DFT results

Formula	Case	Functional	Remark	Reverse barrier (from the adsorbed products) [eV]
α-cristobalite SiO2(101) with single silanols (one OH per surface Si) at 4.9 per nm²	reaction O-H* + SiMe3Cl + NH3 → O-SiMe3* + NH3·HCl (first ligand exchange), lateral cell area of 1.63 nm²	r2SCAN+rVV10	this method missed its lab check on barriers; a higher saddle may lie on the way; the saddle covers only a later part of the step; the saddle covers only part of the step	1.25